Calculated properties

Q: What does PBE give for Ge<sub>2</sub>O<sub>8</sub>SiSn [#2] (remark: doubtful: the cell and its end members may not have kept one structure)?
A: The energy of mixing from SnGeO4 and SiGeO4 in the P21/c structure is -16.41 meV/atom.